Simulation summary

* MnSb2Se5 [P-1]: r2SCAN+rVV10 (remark: the magnetic order is undecided) maximum on-site magnetic moment 3.24 μ_B, saturation magnetisation μ_0M_s 0.17 T, absolute DOS spin polarization at EF 94 %, energy gain of the FM state over the most stable alternative spin configuration 0.0 meV per magnetic atom
* Al₂SiN₃ [Pnnm]: DFT-r2SCAN density 3.08 g/cc, E_coh per atom 5.67 eV/atom
* Mo₃PN₄ [R3m]: r2SCAN+rVV10 average volume per atom 10.4 A^3/atom
* Sr₄CoN₃ [P2/m]: DFT-r2SCAN E_f -0.65 eV/atom